| compound | space group | system | theory | surface relaxation Δz of the outer O atoms (relative to the slab center, outward positive) [Å] |
|---|---|---|---|---|
| Ca₂MnO₄(110) surface | I4/mmm | outermost layer a half-occupied layer of O, subsurface Ca₂MnO₂ | r2SCAN+U | -0.27 |
| 6H hexagonal perovskite Ba₃Cr₂MoO₉(10-10) surface | - | outermost layer 2 O, subsurface Ba₂Cr₂O₂ | r2SCAN+U | -0.10 |